First-principles data

At the r²SCAN+rVV10 with HSE06 band edges level, BP (110) with a TiSi<sub>2</sub> (010) (Cmcm) overlayer (remark: this method failed a lab check: a barrier's change between two metals on one substrate) shows a barrier height Φ<sub>Bn</sub> of 1.34 eV and a barrier height Φ<sub>Bp</sub> of 0.607 eV.

According to r²SCAN+rVV10, KCl (100)/Cu<sub>2</sub>ZnSiS<sub>4</sub> (010) has a work of separation of 0.263 J/m², a closest atomic contact across the interface of 2.40 angstrom and an interfacial dipole energy of -0.881 eV.

According to DFT (PBEsol), NiZnAs in F-43m has a shear modulus μ of 30 GPa and a modulus of elasticity of 84 GPa.

According to r2SCAN meta-GGA, a ZrC/GaP (110) Schottky junction has an interface energy of 0.911 J/m².

According to r²SCAN+rVV10, SnO<sub>2</sub> (101)/SrGa<sub>4</sub>O<sub>7</sub> (100) has a work of separation of 2.32 J/m², a closest atomic contact across the interface of 1.85 angstrom and an interfacial dipole energy of -0.389 eV.

According to r2SCAN meta-GGA, Ir3Zr on amorphous Al2O3 (remark: a learned potential made the glass) has a Φ<sub>m</sub>,vac (separated metal slab) of 3.94 eV and a work of separation W<sub>sep</sub> without relaxation of 2.35 J/m².

At the r²SCAN+rVV10 with HSE06 band edges level, Pmmn Cu3Sn(100) on F-43m BAs(110) (remark: this method failed a lab check: a barrier's change between two metals on one substrate) shows a barrier height Φ<sub>Bn</sub> of 1.34 eV and a barrier height Φ<sub>Bp</sub> of 0.414 eV.

According to r²SCAN+rVV10 with HSE06 band edges, Pnma CaZrO3(010) on Cmcm Sr3Sn2O7(100) has a VBO (CaZrO<sub>3</sub> − Sr<sub>3</sub>Sn<sub>2</sub>O<sub>7</sub>) of -0.0312 eV and a CBO (CaZrO<sub>3</sub> − Sr<sub>3</sub>Sn<sub>2</sub>O<sub>7</sub>) of 1.47 eV.

At the DFT-LDA level, the Be2Ni2RuTm(201) surface in Cmmm (no spin) shows a surface formation energy of 2.44 J/m².

At the r²SCAN with HSE06 band edges level, a Cd/SiGe (001) Schottky junction (remark: this method failed a lab check: a barrier's change between two nitrides or other such compounds on Si or Ge) shows a barrier height Φ<sub>Bn</sub> of 0.928 eV and a barrier height Φ<sub>Bp</sub> of 0.107 eV.

At the r²SCAN+rVV10 with HSE06 band edges level, SrHfO<sub>3</sub> (010)/CsPbCl<sub>3</sub> (100) shows a VBO (SrHfO<sub>3</sub> − CsPbCl<sub>3</sub>) of -2.57 eV and a CBO (SrHfO<sub>3</sub> − CsPbCl<sub>3</sub>) of 1.62 eV.

At the a dielectric-dependent hybrid with spin–orbit coupling level, the interface of YSc<sub>x</sub>Lu<sub>1−x</sub>O<sub>3</sub> (x = 0.25) with LaAl<sub>x</sub>Sc<sub>1−x</sub>O<sub>3</sub> (x = 0.5), pseudomorphic on LaAl<sub>0.5</sub>Sc<sub>0.5</sub>O<sub>3</sub>(001) (remark: this method failed a lab check: barrier for electrons) shows a CBO (LaAl<sub>0.5</sub>Sc<sub>0.5</sub>O<sub>3</sub> − YSc<sub>0.25</sub>Lu<sub>0.75</sub>O<sub>3</sub>) of -0.533 eV.

According to r²SCAN+rVV10 with HSE06 band edges, BaO (100)/Sm<sub>2</sub>O<sub>2</sub>Se (01-11) (remark: 4f levels left out) has a VBO (BaO − Sm<sub>2</sub>O<sub>2</sub>Se) of -1.70 eV and a CBO (BaO − Sm<sub>2</sub>O<sub>2</sub>Se) of -1.45 eV.

According to r2SCAN meta-GGA, Li<sub>3</sub>Ga<sub>3</sub>Te<sub>2</sub>S<sub>4</sub> in I-42d has a heat of formation of -1.01 eV atom⁻¹.

At the r²SCAN+rVV10 level, a vertical PtSeS/WSSe heterostructure of monolayers shows an interfacial binding energy (E<sub>b</sub>) of 16.4 meV Å⁻², a van der Waals gap of 3.43 angstrom and an interface dipole potential step of 0.161 eV.

At the r²SCAN+rVV10 level, CaF<sub>2</sub> (111) (fluorite type) with an Ir (001) overlayer (remark: this method failed a lab check: a work of adhesion's change between two substrates) shows a work of separation of 0.520 J/m², a work of adhesion (capped at twice the metal surface energy) of 0.521 J/m² and a contact angle θ of 149 °.

At the r²SCAN+rVV10 with HSE06 band edges level, SnO<sub>2</sub> (100)/BaMg<sub>2</sub>Bi<sub>2</sub> (10-11) shows a VBO (SnO<sub>2</sub> − BaMg<sub>2</sub>Bi<sub>2</sub>) of -3.86 eV and a CBO (SnO<sub>2</sub> − BaMg<sub>2</sub>Bi<sub>2</sub>) of -1.58 eV.

According to r2SCAN meta-GGA, chalcopyrite CaGeN<sub>2</sub> has a volumetric mass density of 4.45 g cm⁻³, a formation energy with respect to competing phases of 7 meV/atom and a cohesive energy of the solid of 4.68 eV atom⁻¹.

According to r²SCAN+rVV10, CuGaO<sub>2</sub> (01-12)/TiS<sub>2</sub> (0001) has a work of separation of 0.521 J/m², a closest atomic contact across the interface of 2.79 angstrom and an interfacial dipole energy of -0.951 eV.

At the r²SCAN+rVV10 level, GaSb (110)/RbTmS<sub>2</sub> (10-14) shows a work of separation of 0.387 J/m², a closest atomic contact across the interface of 2.46 angstrom and an interfacial dipole energy of 1.33 eV.

At the r²SCAN+rVV10 level, Pnma MoO3(100) on P63/mmc LaSeF(10-10) shows a work of separation of 0.407 J/m², a closest atomic contact across the interface of 2.49 angstrom and an interfacial dipole energy of 1.65 eV.

At the r²SCAN+rVV10 level, TaRu (110)/WSe<sub>2</sub> (0001) shows a closest atomic contact across the interface of 2.67 angstrom and an interfacial dipole energy of 0.294 eV.

At the r²SCAN+rVV10 with HSE06 band edges level, MgBr<sub>2</sub> (0001)/MoSe<sub>2</sub> (0001) shows a VBO (MgBr<sub>2</sub> − MoSe<sub>2</sub>) of -2.54 eV and a CBO (MgBr<sub>2</sub> − MoSe<sub>2</sub>) of 1.51 eV.

According to r²SCAN+rVV10, I4/mmm HfH2(112) on P63mc AlN(10-10), fit 2 has a closest atomic contact across the interface of 2.12 angstrom and an interfacial dipole energy of 0.324 eV.

According to r²SCAN+rVV10, KZnF<sub>3</sub> (110)/BiFeO<sub>3</sub> (11-20) has a work of separation of 1.83 J/m², a closest atomic contact across the interface of 1.96 angstrom and an interfacial dipole energy of 0.236 eV.

At the r2SCAN meta-GGA level, a Ti<sub>5</sub>Ge<sub>3</sub>/ZnTe (110) Schottky junction shows an interface energy of 0.865 J/m².

According to r²SCAN+rVV10 with HSE06 band edges, NaI (110)/Li<sub>2</sub>AgSb (110), lattice match 3 has a VBO (NaI − Li<sub>2</sub>AgSb) of -3.68 eV and a CBO (NaI − Li<sub>2</sub>AgSb) of 0.124 eV.

According to r²SCAN+rVV10 with HSE06 band edges, BiO<sub>2</sub> (100)/BaSb<sub>2</sub>O<sub>6</sub> (10-12) has a VBO (BiO<sub>2</sub> − BaSb<sub>2</sub>O<sub>6</sub>) of 0.560 eV and a CBO (BiO<sub>2</sub> − BaSb<sub>2</sub>O<sub>6</sub>) of -2.00 eV.

According to r²SCAN+rVV10 with HSE06 band edges, CaF<sub>2</sub> (110)/GaP (110) has a VBO (CaF<sub>2</sub> − GaP) of -5.72 eV and a CBO (CaF<sub>2</sub> − GaP) of 1.56 eV.

At the r²SCAN+rVV10 with HSE06 band edges level, Fm-3m Rb2Te(111) on R-3m Th3N4(0001) shows a VBO (Rb<sub>2</sub>Te − Th<sub>3</sub>N<sub>4</sub>) of -0.206 eV and a CBO (Rb<sub>2</sub>Te − Th<sub>3</sub>N<sub>4</sub>) of 0.0797 eV.

At the r²SCAN+rVV10 with HSE06 band edges level, the Ti (10-11)/MoSi<sub>2</sub>N<sub>4</sub> monolayer junction (remark: this method failed a lab check: a barrier's change between two contacts, against spectra) shows a barrier height Φ<sub>Bn</sub> of -0.0347 eV and a barrier height Φ<sub>Bp</sub> of 2.41 eV.

According to r²SCAN+rVV10, WN (10-12)/BeTe (100) (remark: this method failed a lab check: work of separation) has a work of separation of 2.16 J/m².